H-doped anatase TiO₂ (I41/amd) with 3.12% of the O sites substituted (1.8×10²¹ cm⁻³), periodic array of neutral dopants, at the undoped r2SCAN lattice, no spin-orbit coupling / TASK on r2SCAN geometries (remark: the same calculation in HSE06 missed its lab check) / optical effective mass of the electrons 1.29 m_e / unscreened plasma energy 1.40 eV
Zn₂SnO₄ (P₄₁₂₂), with 6.25% of O replaced by F (3.1 × 10^21 cm^-3), periodic array of neutral dopants, site beside 3 Zn and 1 Sn, at the undoped r2SCAN lattice, site symmetry 1, no spin-orbit coupling / HSE06 on r2SCAN geometries (remark: this method missed its lab check; another form is close in energy, and other methods may prefer it) / optical effective mass of the electrons 0.566 m_e / unscreened plasma energy 2.74 eV
Si-substituted InAlP₂ (P-4m2, 12.5% of the In sublattice, dopant concentration 1.4×10²¹ cm⁻³), ordered alloy, periodic array of neutral dopants, at the undoped r2SCAN lattice, no spin-orbit coupling / DFT-r2SCAN (remark: the same calculation in HSE06 missed its lab check; the sampled k-points may miss some valleys) / optical effective mass of the electrons 0.449 m_e / unscreened plasma energy 2.04 eV